A surface Ni atom (bonded to 4 Si, and to O of the adsorbate; 0.1 Å above the adsorbate-free surface's top heavy atom) beside intact adsorbed RuO4 on pristine (010) facet of Pnma NiSi (smallest lattice constant b) (coverage 0.89 per nm²) was studied in PBEsol ΔSCF on r2SCAN+rVV10 geometries (remark: its lab check passed, but had no case like this; the thin slab distorts; the surface is metastable, as it has a lower form; partly dissociated, with a bond stretched by over 18%; its calibration, in a metal, may not carry over; at best metastable, as a reacted form is lower), where its core-level Ni 2p3/2 binding energy (from the Fermi level, calibrated to one measured line) equals 853.28 eV.
A surface Ni atom (bonded to 6 Al and 4 Ni, and to Si of the adsorbate; 0.1 Å below the adsorbate-free surface's top heavy atom) beside reacted trisilylamine (split into H7NSi3 (on Al and Ni) and 2 × H (on Ni)) on bare (110) face of NiAl (coverage 1.08 per nm²) was studied in RPBE ΔSCF on r2SCAN+rVV10 geometries (remark: its lab check passed, but had no case like this; other products may be lower), where its core-level Ni 2p3/2 binding energy (from the Fermi level, calibrated to one measured line) equals 853.26 eV and its core-level Ni 2p3/2 binding-energy shift (relative to the substrate's own line) equals 0.39 eV.